Simulation summary

| Crystal | Symmetry | Case | Theory | Remark | Result | measured |
|---|---|---|---|---|---|---|
| Nb3O8Ta | No. 47 | - | PBEsol | - | volume 11.7 Å³/atom | - |
| CrFeRh2 | No. 47 | - | MACE-MPA-0 (machine-learned potential) | - | energy of formation -0.06 eV/atom | - |
| Al12W | No. 204 | - | PBEsol | - | density of states within about 0.4 eV of the Fermi level 0.331 states/eV per atom | - |
| hcp Rh (0001) surface | No. 194 | 15.2 Å thick film | PBEsol | - | density of states within about 0.2 eV of the Fermi level 1.763 states/eV per atom | - |
| BaSrTi2O6 | Amm2 | Zr substituting for Ti, 1 in 6 | PBEsol | - | substitution energy -0.49 eV | - |
| HfTiSi2O8 | Imm2 | - | PBE | - | mean electron mass 2.02 m_e | - |
| Ag | Fm-3m | (001) surface, 6.1 Å film | LDA (VWN) | doubtful: it includes the strain energy of another functional's geometry | surface energy 1.31 J/m2 | Ag (Fm-3m): mean surface energy = 1.14 J/m² (crystal-vapour) |
| Ba3O9Ti2Zr | No. 38 | - | HSE06 | - | computed widest gap near the Fermi level 4.199 eV; computed gap between filled and empty levels 4.199 eV | - |